Calculated properties

| Formula | Functional | Remark | E<sub>m</sub>(Ga_i) along [1-20], interstitial or interstitialcy [eV] |
|---|---|---|---|
| gallium diffusion along the Σ5 (210)[001] symmetric tilt grain boundary in fcc copper | RPBE | the same calculation in r2SCAN missed its lab check; may depend on the cell's width | 0.83 |